Simulation summary

When Ba3 S4 Sn1 in Pm-3m is calculated with r2SCAN+rVV10 shifted to the HSE06 gap, the n∞ is 2.73, the high-frequency dielectric constant ε∞ is 7.45, the refractive index n (λ = 589 nm) is 3.48, the optical absorption edge at 1 μm⁻¹ (direct transitions only) is 1.43 eV, the theoretical absorption onset relative to the band gap is 0.03 eV and the optical absorption edge at 10 μm⁻¹ (direct transitions only) is 1.99 eV.